First-principles data

With r²SCAN, we obtain for magnesium interstitial in hydrogenated SiCN glass, 39 at.% hydrogen (charge +1, Fermi level at mid-gap, mean over cells' lowest sites) (remark: not checked against measurements; the glass is a bond-switching model; charge or spin leaves the guest in some cells; the glass settled further in some cells) an E_sol (ref. bulk Mg) of 1.22 eV and a solution energy referenced to the isolated Mg atom of -0.49 eV. With r2SCAN ΔSCF on r2SCAN+rVV10 geometries, we obtain for a surface Hf atom (bonded to 4 O, and to Br of the adsorbate; 0.8 Å below the adsorbate-free surface's top heavy atom) beside reacted HBr (split into Br (on Hf) and H (on O)) on clean monoclinic HfO₂(001) surface (coverage 0.95 per nm²) (remark: its lab check passed, but had no case like this; the surface is metastable, as it has a lower form; other products may be lower; less sure for a transition metal in a compound) a Hf 4f7/2 BE shift from the substrate signal of -0.07 eV, a ΔBE_initial(Hf 4f7/2) vs. substrate peak of -0.22 eV and a final-state relaxation term in BE(Hf 4f7/2) − BE(substrate Hf 4f7/2) of 0.15 eV. Calculations on gaseous Nb(NtBu)Br3 (name: tribromo(tert-butylimido)niobium) with ωB97X-D3(BJ) yield an interatomic distance d(Nb-N) of 1.705 Å, a center-to-ligand Nb-Br separation of 2.433 Å, a Br–Nb–Br angle of 113 ° and a Br-Nb-N bond angle of 105 °. With DD-PBE0 on HSE06 geometries, we obtain for an oxygen–zinc divacancy in wurtzite zinc monoxide (charge +1, spin 1/2, about C1 symmetry, nucleus: O with 3 Zn at 1.99 to 2.00 Å, with the most spin) an isotropic ¹⁷O HFCC of -51.9 MHz, a ¹⁷O anisotropic hfi parameter (A∥ − a)/2 of -122 MHz, a ¹⁷O nuclear quadrupole coupling e²Qq/h of -12.7 MHz and an atomic spin population (Voronoi partitioning) of 0.831 electrons.